First-principles data

compound; theory; intrinsic activation energy of the surface step, from the adsorbed reactant [eV]
decomposition of adsorbed CCHC(C)CH(C)O to adsorbed CCHC(C)CHO and adsorbed atomic carbon on the Ru(10-11) surface; RPBE//rev-vdW-DF2; 0.44